Simulation summary

Q: What does PET-OMat-S (machine-learned potential) give for a neutral Cr vacancy in 2H-CrS2 (P63/mmc) (24-atom cell, Cr-rich) (remark: doubtful: it includes the strain energy of another functional's geometry)?
A: The defect formation enthalpy ΔH<sub>f</sub> is 5.02 eV.

Q: What does PBEsol give for the hexagonal RhSrAs(11-20) surface (P6<sub>3</sub>/mmc) (slab thickness = 4.2 Å)?
A: The E<sub>surf</sub> is 1.07 J m-2.

Task: estimate the r2SCAN-L result for tetragonal ordered BeSe<sub>0.5</sub>Te<sub>0.5</sub> (I-42d) (remark: doubtful: it includes the strain energy of another functional's geometry).
Answer: E<sub>f</sub> -0.64 eV per atom

Q: What does HSE06 give for the trigonal Ag<sub>3</sub>MgCa<sub>2</sub>(10-10) surface (P-3m1) (slab thickness = 8.7 Å) (remark: doubtful: it includes the strain energy of another functional's geometry)?
A: The E<sub>surf</sub> is 0.69 J m-2.

Q: What does r2SCAN give for a neutral Co-on-Nb antisite (next to 3 Co, 9 Cu, 1 Nb and 3 Ta) in TaNbCo2Cu2 (Cm) (36-atom cell)?
A: The density of states within about 0.4 eV of the Fermi energy is 1.036 states/eV per atom.

Task: estimate the PBEsol result for orthorhombic CuMg<sub>4</sub>Se<sub>5</sub> (Immm).
Answer: density of states within about 0.4 eV of the Fermi energy 0.333 states/eV per atom

Q: What does optB86b-vdW give for a (10-10) thin film of YLi<sub>3</sub>As<sub>2</sub> (~11 Å thick, indexed on the ordered crystal's axes, outermost Li replaced by Na) (remark: doubtful: the gap is so narrow that the bands may be crossed or inverted)?
A: The computed minimum direct band gap is 0.076 eV.

Q: What does r2SCAN give for tetragonal Mo<sub>2</sub>YSi<sub>2</sub>C (P4/mmm)?
A: The density of states within about 0.4 eV of the Fermi energy is 0.494 states/eV per atom.

Q: What does r2SCAN give for a vanadium dopant on a Nb site (site 2 of 2) in orthorhombic Nb<sub>2</sub>TaN<sub>3</sub> (Imm2) (sublattice concentration 1/8)?
A: The cell length a is 2.933 angstrom, the unit-cell edge length b is 17.16 angstrom, the length of lattice vector c is 5.081 angstrom, the mean dopant-site bond length (CN = 6) is 2.190 angstrom and the relative change in volume per atom is -1.591 %.

Task: estimate the PBEsol result for a neutral Ba-on-Cd antisite (Ba<sub>Cd</sub>) in tetragonal CdBa<sub>2</sub>H<sub>6</sub> (I4/mmm) (relative to the pure elements, supercell of 36 atoms) (remark: doubtful).
Answer: defect formation enthalpy ΔH<sub>f</sub> 0.87 eV

Q: What does PBEsol give for orthorhombic ordered Zr<sub>0.5</sub>Ti<sub>1.5</sub>N (Amm2)?
A: The density of states within about 0.2 eV of the Fermi energy is 0.496 states/eV per atom, the Hill shear modulus is 118.5 GPa, the aggregate Young's modulus Y (VRH) is 298.8 GPa, the isotropic Poisson ratio (VRH) is 0.261, the longitudinal wave velocity of the polycrystalline aggregate is 8.074 km s⁻¹ and the shear sound speed (polycrystalline) is 4.593 km s⁻¹.

Task: estimate the HSE03 result for a S dopant on a Cl site (S<sub>Cl</sub>) in tetragonal Bi<sub>4</sub>BaO<sub>6</sub>Cl<sub>2</sub> (I4/mmm) (sublattice concentration 1/4).
Answer: density of states within about 0.4 eV of the Fermi energy 0.320 states/eV per atom

Task: estimate the r2SCAN result for a neutral Al monovacancy (V<sub>Al</sub>) in orthorhombic ordered In<sub>0.75</sub>Al<sub>0.25</sub>N (Pmm2) (relative to the pure elements, supercell of 32 atoms).
Answer: defect formation enthalpy ΔH<sub>f</sub> 9.07 eV

Q: What does vdW-DF2 give for the (100) surface of MoCoNi2Si5 (I-4m2) (5.6 Å film)?
A: The workfunction is 4.92 eV.

Q: What does HSE06 give for the tetragonal BiPd<sub>2</sub>Ca<sub>2</sub>(100) surface (P4/mbm) (slab thickness = 11.6 Å) (remark: doubtful: it includes the strain energy of another functional's geometry)?
A: The E<sub>surf</sub> is 0.77 J m-2.

Task: estimate the HLE17 result for the trigonal Ga<sub>4</sub>NP<sub>2</sub>As(11-20) surface (P3m1) (slab thickness = 3.7 Å).
Answer: ionization energy 6.83 eV

Q: What does PBEsol give for the (11-20) surface of InScO3 (R3m) (3.4 Å film)?
A: The ionization energy is 5.74 eV.

Task: estimate the WC result for a neutral Ca-on-Bi antisite (Ca<sub>Bi</sub>) in rhombohedral BiCaBaBr (R-3m) (relative to the pure elements, supercell of 32 atoms) (remark: doubtful: it includes the strain energy of another functional's geometry).
Answer: defect formation enthalpy ΔH<sub>f</sub> 5.73 eV

Q: What does HSE06 give for a Sc dopant on a Ti site (Sc<sub>Ti</sub>) in cubic AlAuTi (F-43m) (sublattice concentration 1/8)?
A: The computed maximum gap around the Fermi energy is 0.680 eV, the computed energy gap between occupied and unoccupied states is 0.000 eV, the total spin magnetic moment of the cell is 1 μ_B and the largest on-site spin moment is 0.138 μ_B.

Q: What does r2SCAN give for a neutral Sr vacancy in Sr2TiOsO6 (Fm-3m) (40-atom cell)?
A: The density of states within about 0.4 eV of the Fermi energy is 0.484 states/eV per atom.

Task: estimate the r2SCAN+rVV10 result for monoclinic NbTiHfTe<sub>6</sub> (Cm).
Answer: density of states within about 0.4 eV of the Fermi energy 0.503 states/eV per atom

Q: What does PBEsol give for monoclinic CuAuK<sub>4</sub>As<sub>2</sub> (C2/m)?
A: The cell volume per atom is 27.8 Å^3/atom.

Task: estimate the r2SCAN+rVV10 result for the tetragonal PtFe<sub>4</sub>(110) surface (I4/m) (slab thickness = 4.6 Å).
Answer: magnetic moment per atom 2.64 μB/atom

Q: What does PBEsol give for a Cd dopant on a Ga site (Cd<sub>Ga</sub>) (site 3 of 3) in monoclinic Al<sub>5</sub>Ga<sub>3</sub>P<sub>5</sub>As<sub>3</sub> (Cm) (sublattice concentration 1/6)?
A: The ΔE<sub>sub</sub> is 1.38 eV.